Computed values

DFT (PBEsol) gives ordered Hf0.25Zr0.75O2 (#166) an effective mass of electrons of 0.80 m₀.

MACE-MPA-0 (machine-learned potential) predicts that alpha-MoB2 (#191) (under +0.75% shear between [0001] and [11-20]) has a strain-induced change in total energy of 0.161 meV/atom and a shear stress τ of 0.802 GPa.